Computed values

* cobalt disilicide, densely packed, square-faceted A step on the (111) facet, fluorite structure, unreconstructed, terrace ending in a whole Si-Co-Si layer, one layer high, from the vicinal (335) surface with terraces 11.9 Å wide, second lowest-energy edge termination in PBEsol at midway chemical potentials, whose least coordinated atom is Si with 5 neighbours, stoichiometric, for the Si atom with 9 neighbours within 2.76 Å: DFT-PBEsol atomic shift from the bulk-truncated position perpendicular to the vicinal plane (positive toward the vacuum) -0.01 angstrom, mean bond strain with respect to the bulk crystal -0.8 %
* gas-phase dipolar dissociation e⁻ + RhF → Rh⁺ + F⁻ + e⁻: PBE0-D3(BJ)//ωB97X-D3(BJ) (remark: not checked against measurements; an atom's spin-orbit lowering may be too small) minimum energy thermochemically required for the reaction at 0 K 8.15 eV
* (2×2)-O/Ru(0001) (0.25 ML, hcp hollow), C atom (in C3H7ClSi; bonded to 3 H and C) of reacted Si(nPr)Cl3 (split into C3H7ClSi (on O and Ru) and 2 × Cl (on Ru)), surface concentration Γ = 0.99 nm⁻²: r2SCAN on r2SCAN+rVV10 geometries (remark: other products may be lower; the hole is probably overscreened in this small cell; a charge-transfer final state, so the main line may lie higher) C Bader charge (core-hole state, incl. hole charge) -1.09 e, Bader electron gain ΔN of the adsorbate in response to core ionization (overestimates the transferred charge) 0.64
* beta-tungsten monoboride (Cmcm, #63), r2SCAN cell and atomic positions, with b > a > c: DFT-HSE06 product of bulk resistivity and electron mean free path for current along a, with constant mean free path 9.59 ×10⁻¹⁶ Ω m², ρ₀λ product along b (constant mean free path approximation) 7.94 ×10⁻¹⁶ Ω m², product of bulk resistivity and electron mean free path for current along c, with constant mean free path 5.63 ×10⁻¹⁶ Ω m², resistivity-mean free path product ρλ in the constant-λ approximation (from the orientationally averaged conductivity) 7.35 ×10⁻¹⁶ Ω m²
* gaseous GeCl(OMe), name: chloro(methoxo)germanium: ωB97M-V//ωB97X-D3(BJ) proportion of Cl 3p character in the vertically ionised molecular orbital 34 %, proportion of Ge 4s character in the vertically ionised molecular orbital 29 %, proportion of Ge 4p character in the vertically ionised molecular orbital 23 %, proportion of O 2p character in the vertically ionised molecular orbital 7 %, root-mean-square orbital radius r_rms of the electron removed by vertical ionization 1.9 angstrom
* monoclinic zirconia (P2₁/c, #14), O vacancy complexed with an O vacancy, charge +1, spin 1/2, on the O site with 4 Zr at a mean 2.21 Å and the O site with 3 Zr at a mean 2.09 Å, about C1 symmetry, nucleus: O with 4 Zr at 2.12 to 2.34 Å, 4.43 Å from the atom with the most spin: r2SCAN on HSE06 geometries ¹⁷O quadrupole coupling constant 0.56 MHz, integrated spin magnetization in the atom's Voronoi volume 0.063 electrons
* a-InGaZnO₄ (cooling rate 3 K/ps), O atom (bonded to 2 In and 1 Zn at 1.94 to 2.10 Å) (the lower in coupling of 2 such), quenched, defect-free, sample ID 3: DFT-r2SCAN (remark: such values missed their lab check; a learned potential made the glass) NQCC C_Q for ¹⁷O 4.67 MHz, electric field gradient asymmetry parameter 0.60
* clean Cu(111) surface, reaction Hf(OiPr)4 → Hf(OiPr)3* + OiPr* (Hf(OiPr)4 = tetraisopropoxohafnium) at a full inhibitor layer of acetylacetone (enol) (bound by Hacac → C5H7O2* + ½ H2; 2.7 per nm²), cell footprint 1.48 nm²: rev-vdW-DF2//r2SCAN+rVV10 (remark: not checked against measurements; an unconfirmed saddle; the inhibitors move aside, over an unknown barrier) E_TS relative to the separated reactants -0.25 eV, transition-state energy relative to the adsorbed state 0.49 eV, transition-state energy difference between the inhibited and uninhibited surfaces (inhibited − uninhibited, each at its best site) 0.54 eV
* a single Pd adatom on bare GaN(10-10): DFT-PBEsol (remark: the same calculation in r2SCAN+rVV10 missed its lab check on metal adatoms) energy change on adsorbing an isolated atom on the surface (negative if bound) -2.878 eV
* magnesium oxide, Ni in an interstitial position, 1 × 10²⁰ neutral defects per cubic centimeter: r2SCAN + T-matrix and Boltzmann transport (remark: this method missed its lab check; rough, as an atom is too loosely held to be harmonic) κ_lat at room temperature with defect-induced IFC changes alone (defect mass set to zero) 31.7 W/(m K)
* (0001) surface of β-Si₃N₄ with 6.0 OH and 6.0 NH groups per square nanometre, reaction O-H* + Hf(NMe2)4 → O-Hf(NMe2)3* + HNMe2 (Hf(NMe2)4 = tetrakis(dimethylamido)hafnium) at a full inhibitor layer of bis(dimethylamino)dimethylsilane (bound by SiMe2(NMe2)2 + H* → SiC4H12N* + C2H7N; 2.0 per nm²), less one molecule per cell,, cell footprint 1.50 nm²: r2SCAN+rVV10 (remark: an unconfirmed saddle; the slab has a lower form) d_TS(H–N), reacting atoms 1.39 angstrom, d_TS(Hf–O), reacting atoms 3.93 angstrom, d_TS(O–H), reacting atoms 1.13 angstrom, d_TS(Hf–N), reacting atoms 2.14 angstrom
* gas-phase reaction MoO2(NH2)2 → MoO2(NH2) + NH2: a collision-limit estimate on ωB97M(2)//PBE0-D3(BJ) (remark: not checked against measurements) upper limit of log10 k∞ (k∞ in s⁻¹) at 200 °C -22.3, upper limit of log10 k∞ (k∞ in s⁻¹) at 300 °C -15.2, upper limit of log10 k∞ (k∞ in s⁻¹) at 400 °C -10.3
* gaseous YCl3(OMe2): PBE0-D3(BJ) d_Y-Cl (central atom-ligand bond) 2.461 angstrom, d_Y-O (central atom-ligand bond) 2.291 angstrom, intrinsic atomic orbital charge on the central Y 1.22 e, QTAIM atomic charge q(Y) at the central atom 2.16 e
* butanal adsorbed on dried amorphous SiO2, with strained, exposed Si and 1.4 free OH per nm², coverage 0.69 per nm², reacted: its O on 1 Si, 1 of its C on 1 O, inserted into a surface bond, and in the surface 1 Si-O bond opened: rev-vdW-DF2//r2SCAN+rVV10 (remark: the same calculation in r2SCAN+rVV10 missed its lab check; one small patch, and a learned potential made the glass; the surface is metastable, as it has a lower form; other products may be lower) reaction energy for chemisorption from the gas, with reaction at the surface (negative = exothermic) -2.20 eV
* third intermediate in the aqueous cleavage of the Si-O bond of SiF3-OB(OH)2 (a cluster model of borosilicate glass) by water (helped by H3PO4), 3 further explicit waters, etchant at 1 mol/L, associative path; at this point: adduct: ωB97M-V/SMD//B3LYP-D4 Si(central)–O(leaving) Wiberg index 0.35, IAO charge on the central Si atom 2.04 e, IAO-derived partial atomic charge on the O being displaced -0.71 e
* amorphous InGaZnO_x (In/Ga/Zn molar ratio 1/2/1), In atom (bonded to 6 O; 3.89 Å from the defect) at interstitial H (charge -1; as a hydroxyl; nearest metals Zn at 2.3 Å, Zn at 2.4 Å, Ga at 2.5 Å, In at 2.7 Å and In at 3.0 Å): LAK on r2SCAN geometries (remark: such values missed their lab check, which had only other elements; a learned potential made the glass; metals trap two of the electrons, and in HSE06 such forms are almost never as stable as charge +1; the sign means little, as η is near 1) ¹¹⁵In NMR quadrupolar coupling parameter C_Q -223 MHz
* extra Ga atom in fluorosilicate glass (SiOF) with 7% F, charge: +1, configurational average over supercells: DD-PBE0 on r2SCAN geometries (remark: not checked against measurements; the glass is a bond-switching model; a lower path may be missing) overall barrier to travel 10 Å from the most stable position 0.91 eV
* reaction Al(C2H5)2(Cp)* → Al(C2H5)2* + (Cp)* on Al/Ni-terminated NiAl(110): harmonic transition-state theory on optB88-vdW//rev-vdW-DF2 (remark: the same calculation in rev-vdW-DF2 missed its lab check on barriers; no saddle was found on the path) log10(k_f/s⁻¹) at 200 °C 12.4, log10(k_f/s⁻¹) at 300 °C 12.6, log10(k_f/s⁻¹) at 400 °C 12.8, log₁₀(k_−1/s⁻¹), reverse step, per site with θ = 1 for each reacting adsorbate, T = 300 °C 8.8, log10 of the reactive sticking coefficient at 300 °C 0.0
* the aqueous cleavage of the Si-N bond of Si(OSiH3)2(NH2)-NHSiH3 (a cluster model of silicon oxynitride) by acid hydrolysis with H3O⁺, 3 further explicit waters, etchant at 1 mol/L, associative path: PBE0-D3(BJ)/SMD//B3LYP-D4 (remark: this method missed its lab check; in ωB97M-V/SMD it lies below a neighboring minimum, so is no barrier from that side) relative free energy of the second transition structure (H transfer) at 25 °C, with the sum of the isolated reactants set to zero 7.1 kJ/mol
* Ge–La pair (neutral atoms, isolated), lowest-energy state found, with respect to the isolated atoms: scalar-relativistic MP2 (remark: not checked against measurements) two-body interaction energy at 0.4 Å separation 4937.9 eV, two-body interaction energy at 0.45 Å separation 3466.4 eV, two-body interaction energy at 0.5 Å separation 2516.6 eV, two-body interaction energy at 0.6 Å separation 1424.6 eV, two-body interaction energy at 0.7 Å separation 849.6 eV, two-body interaction energy at 0.9 Å separation 315.0 eV
* hexagonal SiC (4H, P6₃mc) with 1.0×10²¹ Ge atoms/cm³ occupying 2.08% of the Si positions, periodic neutral impurity centers of 3m symmetry, hexagonal site with a first shell of 4 C, pristine r2SCAN lattice vectors, non-SOC calculation: TASK on r2SCAN geometries (remark: not checked against measurements; another form is close in energy, and other methods may prefer it) ratio of free-carrier concentration in the host bands to dopant concentration 0.00
* AlBr₂Cl on Al-terminated γ-TiAl(110): optB88-vdW//rev-vdW-DF2 (remark: the same calculation in rev-vdW-DF2 missed its lab check) ΔE_ads (negative for stable adsorption) -2.07 eV, formation energy taking Al(s), HBr(g), HCl(g) and H₂(g) as the reference states -5.34 eV
* 4H-silicon carbide (P6₃mc, #186), Ni on the Si site, hexagonal Si position in the 4H lattice, charge q = -1, 3 unpaired e⁻, free-carrier scattering omitted, defects at 1E20/cm3, directional avg.: PBEsol (partly with r2SCAN force constants) + T-matrix and Boltzmann transport (remark: the same calculation in r2SCAN missed its lab check on dopants that give free carriers; leaves out scattering by the defect's spin or reorientation; from a small supercell, whose images affect the defect strongly) lattice thermal conductivity κ_L at room temperature in the mass-only approximation for defect scattering 265 W/(m K)
* zinc-blende CdS (F-43m), interstitial P, with the pure elements as reservoirs: rev-vdW-DF2 with HSE06 band edges (remark: a lower state may be missing; not checked against measurements) defect formation energy at mid-gap 2.40 eV, lowest-formation-energy charge state at midgap 1 e